Computed values

cubic ordered CdTe0.75Se0.25 [P-43m]
functional: HSE06
computed minimum direct energy gap: 1.44 eV

orthorhombic ordered Hf2.5Zr2.5Ga3 [Amm2]
functional: r2SCAN
ρ: 9.18 g/cm³
energy above the lowest-energy combination of other phases: 0 meV/atom
cohesive energy per atom: 5.39 eV/atom
electronic density of states at the Fermi level N(E_F): 0.71 per eV per atom

Al8Ge [I4/mmm]
functional: r2SCAN
cell volume per atom: 16.1 Å³ per atom

orthorhombic antiperovskite Ba3GeO
functional: HSE06
cell volume per atom: 31.1 Å³ per atom

arsenopyrite-type RuSbS, start: HSE06
functional: G₀W₀@HSE06 (with r²SCAN's spin-orbit coupling added)
lowest direct HSE06+G0W0 bandgap with SOC: 1.65 eV
minimum direct gap minus fundamental gap (G0W0 on HSE06, with spin-orbit coupling): 0.09 eV

Ti3GeO8 [P2/m]
functional: r2SCAN
ε(0): 118.0

triclinic Al7Be8CuSi8N24 [P1]
functional: r2SCAN
ΔE_f: -1.31 eV/atom

Ti6SnBi [Amm2]
functional: r2SCAN
weighted surface energy γ̄ (Wulff shape): 1.349 J m⁻²
ECS flatness: 1
elongation of the crystal's equilibrium form: 1.18
sphericity Ψ of the equilibrium particle shape: 0.92
5 nm particle formation energy: -0.040 eV/atom

rhombohedral ordered W0.125Mo0.875 [R-3m], (01-15) surface
functional: r2SCAN
surface energy σ: 3.31 J m⁻²

orthorhombic NbCa2O4Br [Pbcm]
functional: r2SCAN
computed energy gap: 4.02 eV

tetragonal Zn3CuNi4 [I4/mmm], (101) surface, spin polarization neglected
functional: r2SCAN
surface energy σ: 1.79 J m⁻²

triclinic ordered Hf0.0625Zr0.9375O2 [P1]
functional: r2SCAN
rigidity modulus: 92 GPa
modulus of elasticity in tension: 238 GPa

HgZn31O16Se16 [C2], (310) surface
functional: r2SCAN
surface energy σ: 0.61 J m⁻²

HfNi4As2 [P42/mnm]
functional: r2SCAN
remark: the magnetic order is undecided
magnetization M: 0.05 μB/atom

monoclinic Au7Pt3 [C2/m]
functional: r2SCAN
ρ: 19.44 g/cm³
energy above the lowest-energy combination of other phases: 39 meV/atom
cohesive energy per atom: 4.03 eV/atom
electronic density of states at the Fermi level N(E_F): 0.41 per eV per atom

trigonal InBi3Si6O18 [P3]
functional: r²SCANh
cell volume per atom: 13.4 Å³ per atom

triclinic Ba8Sr7WO32 [P1], (10-1) surface
functional: r2SCAN
remark: perhaps lowered by a distortion
surface energy σ: 0.59 J m⁻²

SrAuO2 [C2/m], interstitial He
functional: r2SCAN
remark: in a cell of 16 atoms
interstitial helium binding energy: -1.16 eV
volume change on inserting one He atom: 6.1 Å³

tetragonal CoUAs2 [P4/nmm]
functional: r2SCAN
ρ: 10.23 g/cm³
energy above the lowest-energy combination of other phases: -2 meV/atom
cohesive energy per atom: 4.70 eV/atom
electronic density of states at the Fermi level N(E_F): 0.56 per eV per atom

MgGa3As3Te [R3m]
functional: G0W0 with spin-orbit coupling
computed energy gap: 1.15 eV

orthorhombic AuErRaTe3 [Cmcm], H_i center
functional: the study of a defect (r²SCAN+rVV10, against HSE06's band edges)
mid-gap defect formation energy in the most favourable chemical-potential limit: 1.78 eV
formation energy of interstitial H⁺ with the Fermi level at the valence band maximum: 1.34 eV

orthorhombic Ti2HfN4 [Cmcm], (023) surface
functional: PBEsol
work function Φ: 5.66 eV

double perovskite CaSr2TeO6
functional: HSE06 with spin-orbit coupling where it matters, at 300 K
HSE06 electron DOS mass: 0.48 m₀

monoclinic ordered BeSiAs1.5P0.5 [C2], (30-1) surface
functional: r2SCAN
r2SCAN molecular adsorption energy of H2: -0.07 eV

orthorhombic Bi2Sr3O [Cmcm]
functional: r²SCAN+rVV10
magnetization M: 0.00 μB/atom

orthorhombic SnNiLiO4 [Imma], (001) surface
functional: r2SCAN
surface energy σ: 1.04 J m⁻²

monoclinic WNb2Se2S4 [Cm]
functional: r²SCAN+D4
magnetization M: 0.06 μB/atom

Ca3MgSi2O8 [P21/c]
functional: r2SCAN
magnetization M: 0.00 μB/atom

orthorhombic GaY6Si2 [Immm]
functional: r2SCAN
rigidity modulus: 40 GPa
modulus of elasticity in tension: 99 GPa

Y3GaN [Pm-3m], (210) surface
functional: r2SCAN
work function Φ: 3.23 eV

monoclinic OsSbTe [P21/c]
functional: HSE06 with spin-orbit coupling where it matters, at 300 K
hole density-of-states effective mass (HSE06): 1.81 m₀

Bi2Mo3O12 [P21/c]
functional: HSE06
computed minimum direct energy gap: 3.72 eV
computed band-gap energy (incl. SOC): 3.46 eV
experiment: band gap 2.88 eV